Computed values

Q: What does ωB97M-V without VV10//ωB97X-D3(BJ) give for gaseous MgCl(NH2) (name: amidochloromagnesium)?
A: The total dipole moment is 2.16 D.

Q: What does PBE0-D3(BJ) give for gaseous Bi(nPr)3?
A: The total dipole moment is 0.14 D, the highest occupied molecular orbital (HOMO) energy is -6.27 eV, the calculated HOMO/LUMO gap, ΔE_H-L is 6.07 eV, the vibrational zero-point energy is 735.1 kJ mol⁻¹, the S°_298 is 529 J/(mol K) and the ω of the strongest IR band (harmonic) is 3115 cm^-1.

Q: What does ωB97M-V without VV10//ωB97X-D3(BJ) give for gaseous Mo(NtBu)H2 (name: (tert-butylimido)dihydridomolybdenum)?
A: The total dipole moment is 2.00 D.

Task: estimate the PBE0-D3(BJ) result for gaseous Be(OtBu)2.
Answer: total dipole moment 1.30 D, highest occupied molecular orbital (HOMO) energy -7.62 eV, calculated HOMO/LUMO gap, ΔE_H-L 7.27 eV, vibrational zero-point energy 666.1 kJ mol⁻¹, S°_298 503 J/(mol K) and ω of the strongest IR band (harmonic) 1552 cm^-1

Q: What does scalar-relativistic r2SCAN give for a free pair of neutral cobalt and indium atoms (lowest state found, positive when the dipole vector (− to +) points toward In)?
A: The electric dipole moment μ(r = 1.3 Å) is -1.17 D, the electric dipole moment μ(r = 1.4 Å) is -0.79 D, the electric dipole moment μ(r = 1.5 Å) is 0.39 D, the electric dipole moment μ(r = 1.6 Å) is 0.36 D, the electric dipole moment μ(r = 1.8 Å) is 0.18 D and the electric dipole moment μ(r = 2 Å) is 0.00 D.

Task: estimate the ωB97M-V without VV10//ωB97X-D3(BJ) result for gaseous SnMe3(CH2SiMe3) (name: trimethyl(trimethylsilylmethyl)tin).
Answer: total dipole moment 0.15 D

Task: estimate the PBE0-D3(BJ) result for gaseous ZrCl3(NEtMe).
Answer: total dipole moment 3.89 D, highest occupied molecular orbital (HOMO) energy -7.41 eV, calculated HOMO/LUMO gap, ΔE_H-L 5.48 eV, vibrational zero-point energy 298.7 kJ mol⁻¹, S°_298 475 J/(mol K) and ω of the strongest IR band (harmonic) 411 cm^-1

Q: What does ωB97X-D3(BJ) give for gaseous Si(OH)3(SCH2CH3)?
A: The permanent dipole moment is 0.67 D.

Q: What does scalar-relativistic r2SCAN give for a free pair of neutral cadmium and osmium atoms (lowest state found, positive when the dipole vector (− to +) points toward Os)?
A: The electric dipole moment μ(r = 0.9 Å) is 1.65 D, the electric dipole moment μ(r = 1 Å) is -0.23 D, the electric dipole moment μ(r = 1.1 Å) is 0.79 D, the electric dipole moment μ(r = 1.2 Å) is 2.18 D, the electric dipole moment μ(r = 1.3 Å) is 1.57 D and the electric dipole moment μ(r = 1.4 Å) is 1.02 D.

Q: What does PBE0-D3(BJ) give for gaseous ZrCpCl3?
A: The total dipole moment is 4.10 D, the highest occupied molecular orbital (HOMO) energy is -7.99 eV, the calculated HOMO/LUMO gap, ΔE_H-L is 5.93 eV, the vibrational zero-point energy is 232.5 kJ mol⁻¹, the S°_298 is 414 J/(mol K) and the ω of the strongest IR band (harmonic) is 390 cm^-1.

Q: What does ωB97M-V without VV10//ωB97X-D3(BJ) give for gaseous Bi(OtBu) (name: (tert-butoxo)bismuth)?
A: The total dipole moment is 1.45 D.

Q: What does scalar-relativistic r2SCAN give for a free pair of neutral lithium and ruthenium atoms (lowest state found, positive when the dipole vector (− to +) points toward Ru)?
A: The electric dipole moment μ(r = 0.8 Å) is 2.69 D, the electric dipole moment μ(r = 0.9 Å) is 2.42 D, the electric dipole moment μ(r = 1 Å) is 2.06 D, the electric dipole moment μ(r = 1.1 Å) is 1.64 D, the electric dipole moment μ(r = 1.2 Å) is 1.21 D and the electric dipole moment μ(r = 1.3 Å) is 0.68 D.

Task: estimate the PBE0-D3(BJ) result for gaseous Sn(nBu)Cl3.
Answer: total dipole moment 4.07 D, highest occupied molecular orbital (HOMO) energy -8.62 eV, calculated HOMO/LUMO gap, ΔE_H-L 6.69 eV, vibrational zero-point energy 330.7 kJ mol⁻¹, S°_298 474 J/(mol K) and ω of the strongest IR band (harmonic) 379 cm^-1

Task: estimate the ωB97X-D3(BJ) result for gaseous W(SiH3)Cl4.
Answer: permanent dipole moment 1.58 D

Task: estimate the ωB97M-V without VV10//ωB97X-D3(BJ) result for gaseous Cu(C2H4) (name: (ethylene)copper).
Answer: total dipole moment 2.89 D

Task: estimate the PBE0-D3(BJ) result for gaseous [ZnMeEt]2.
Answer: total dipole moment 0.11 D, highest occupied molecular orbital (HOMO) energy -6.89 eV, calculated HOMO/LUMO gap, ΔE_H-L 6.39 eV, vibrational zero-point energy 525.8 kJ mol⁻¹, S°_298 524 J/(mol K) and ω of the strongest IR band (harmonic) 3025 cm^-1

Q: What does PBE0-D3(BJ) give for gaseous Cu(hfac)(cod) (cod: 1,5-cyclooctadiene, hfac: hexafluoroacetylacetonate)?
A: The permanent electric dipole moment is 4.75 D, the highest occupied molecular orbital energy is -6.84 eV, the calculated energy gap between the HOMO and LUMO is 4.65 eV, the E_ZPE is 656.2 kJ mol⁻¹ and the absolute entropy at 298 K and standard pressure is 639 J/(mol K).

Q: What does PBE0-D3(BJ) give for gaseous GeMe2(NH2)2?
A: The total dipole moment is 1.11 D, the highest occupied molecular orbital (HOMO) energy is -6.66 eV, the calculated HOMO/LUMO gap, ΔE_H-L is 6.23 eV, the vibrational zero-point energy is 328.1 kJ mol⁻¹, the S°_298 is 384 J/(mol K) and the ω of the strongest IR band (harmonic) is 531 cm^-1.

Task: estimate the PBE0-D3(BJ) result for gaseous In(NHMe)3.
Answer: total dipole moment 1.57 D, highest occupied molecular orbital (HOMO) energy -6.03 eV, calculated HOMO/LUMO gap, ΔE_H-L 5.15 eV, vibrational zero-point energy 420.0 kJ mol⁻¹, S°_298 460 J/(mol K) and ω of the strongest IR band (harmonic) 2980 cm^-1

Q: What does PBE0-D3(BJ) give for gaseous ReBr2?
A: The total dipole moment is 0.00 D, the highest occupied molecular orbital (HOMO) energy is -7.07 eV, the calculated HOMO/LUMO gap, ΔE_H-L is 3.43 eV, the vibrational zero-point energy is 3.5 kJ mol⁻¹, the S°_298 is 323 J/(mol K) and the ω of the strongest IR band (harmonic) is 281 cm^-1.

Q: What does ωB97M-V without VV10//ωB97X-D3(BJ) give for gaseous GeH3(SH) (name: (sulfanyl)germane)?
A: The total dipole moment is 1.27 D.

Q: What does ωB97M-V without VV10//ωB97X-D3(BJ) give for gaseous ZnMeF (name: fluoro(methyl)zinc)?
A: The total dipole moment is 2.82 D.

Q: What does PBE0-D3(BJ) give for gaseous Bi(OMe)3?
A: The total dipole moment is 0.54 D, the highest occupied molecular orbital (HOMO) energy is -7.61 eV, the calculated HOMO/LUMO gap, ΔE_H-L is 6.80 eV, the vibrational zero-point energy is 326.5 kJ mol⁻¹, the S°_298 is 441 J/(mol K) and the ω of the strongest IR band (harmonic) is 1117 cm^-1.

Q: What does scalar-relativistic r2SCAN give for an isolated pair of neutral F and Ne atoms (lowest electronic state found, positive if the Ne end is positive)?
A: The electric dipole moment μ(r = 2.2 Å) is 0.20 D and the electric dipole moment μ(r = 2.4 Å) is 0.11 D.